First-principles data

wurtzite GaN with Sr on 25% of the cation sites and Si on 25% of the cation sites, stress-free, one quasi-random Ga24Sr12Si12N48 cell by r2SCAN+rVV10 → mean basal-plane Born effective charge of N (⊥ c) -2.73 e, mean Born dynamical charge of N along [0001] or [001] (c axis) -2.81 e